With PET-MAD-S 1.6+D3(BJ) (machine-learned potential), we obtain for CaNb2O6 [C2/m] a G_Hill of 48.53 GPa, a Hill Young's modulus E_H of 125.3 GPa, an ω_max(Γ) of the simulation cell of 848.7 cm-1, a polycrystalline Poisson's ratio ν (Hill average) of 0.291, a longitudinal acoustic velocity (polycrystalline average) of 6.130 km/s and a v_t (polycrystal) of 3.330 km/s. With PET-OMAD-S+D3(BJ) (machine-learned potential), we obtain for Ga2TeS [Cm] a G_Hill of 19.28 GPa, a Hill Young's modulus E_H of 49.03 GPa and a polycrystalline Poisson's ratio ν (Hill average) of 0.272.